First-principles data

3C-GaP (pressurized to 3 GPa) was studied in LDA, where its me* equals 0.31 mₑ. Experimentally, GaP (zincblende, F-43m) at ambient pressure has an electron mass of 0.35 m_e (X minimum).
Al1 In1 N3 Sc1 [Imm2] was studied in PBE (remark: doubtful), where its me* equals 0.23 mₑ.
Hf3ZrO8 [P-4m2] (+0.8% biaxial strain in the (100) plane) was studied in BLYP, where its me* equals 1.01 mₑ.
brookite TiO2 [Pbca] (+1.6% biaxial (010) strain at constant perpendicular cell length) was studied in PBEsol, where its me* equals 1.70 mₑ. As measured, unstrained TiO2 (anatase, I41/amd) has an electron mass of 1 m_e (single crystal).